| formula | space group | method | absorption of a small sphere in water (400 to 700 nm) [μm²/μm³] | absorption of a small sphere in water (700 to 1350 nm) [μm²/μm³] |
|---|---|---|---|---|
| Ba2Pd2Zn3 | C2/m | DFT (r2SCAN) | 24 | 6.2 |
| tetragonal CaPdGaGe2 | I-4m2, #119 | DFT (r2SCAN) | 13 | 6.5 |
| tetragonal GaOsO4 | I41md, #109 | DFT (r2SCAN) | 13 | 2.7 |
| cubic CaLa3N | Pm-3m, #221 | r2SCAN+rVV10 | 29 | 7.1 |
| hexagonal HfZrPd4In2 | P-6m2, #187 | DFT (r2SCAN) | 11 | 11 |
| cubic Pu3F8 | Pm-3m, #221 | r2SCAN+U | 2.3 | 1.1 |
| orthorhombic LaMgNiGa2 | Imm2, #44 | DFT (r2SCAN) | 17 | 6.3 |
| L12 ZrRh3 | - | DFT (r2SCAN) | 11 | 3.3 |
| orthorhombic MgAgGa6 | Cmmm, #65 | DFT (r2SCAN) | 3.9 | 0.89 |
| ScTiSnC | P-3m1 | DFT (r2SCAN) | 14 | 4.5 |
| tetragonal CaNbRh2 | P4/mmm, #123 | DFT (r2SCAN) | 12 | 5.3 |
| tetragonal SrPt2Sb2 | I4/mmm, #139 | DFT (r2SCAN) | 21 | 7.9 |
| tetragonal LiAgF5 | I-4, #82 | DFT (r2SCAN) | 41 | 1.2 |
| rhombohedral PbFe(BO3)2 | R-3, #148 | r2SCAN+U | 14 | 2.7 |
| monoclinic SrAg3As2 | C2/m, #12 | DFT (r2SCAN) | 11 | 4.8 |
| Ta2WAu | Cmmm | DFT (r2SCAN) | 13 | 3.9 |
| rhombohedral Nb2Rh3In2 | R-3m, #166 | DFT (r2SCAN) | 8.9 | 4.4 |
| trigonal LaMg2Bi2 | P-3m1, #164 | r2SCAN+rVV10 | 10 | 7.2 |
| Ti3AlO | Pm-3m | DFT (r2SCAN) | 13 | 5.4 |
| monoclinic cuprous sulfide | P21, #4 | DFT (r2SCAN) | 8.7 | 3.0 |
| Hf2Zr3In | Pmc21 | DFT (r2SCAN) | 14 | 3.8 |
| Zr2B | R3m | DFT (r2SCAN) | 16 | 4.7 |
| monoclinic Ca8Au2In | C2/m, #12 | DFT (r2SCAN) | 45 | 5.8 |
| hexagonal scandium bismuthide | P63/mmc, #194 | r2SCAN+rVV10 | 13 | 4.4 |
| Ba2In3Sn | Pmm2 | DFT (r2SCAN) | 14 | 4.7 |
| orthorhombic Sr2Ag5Al3 | Ibam, #72 | DFT (r2SCAN) | 24 | 4.0 |
| gamma-molybdenum monocarbide | P-6m2, #187 | DFT (r2SCAN) | 5.5 | 3.2 |
| B2 PdBe | Pm-3m | DFT (r2SCAN) | 26 | 4.7 |
| ZrWGe | Pnma | DFT (r2SCAN) | 12 | 5.2 |
| tetragonal RuIr2Ga4 | I4/mmm, #139 | DFT (r2SCAN) | 15 | 5.8 |
| tetragonal ScCu4 | I4/m, #87 | DFT (r2SCAN) | 16 | 3.7 |
| tetragonal Ba2AuGa3Al4 | P-4m2, #115 | DFT (r2SCAN) | 12 | 5.9 |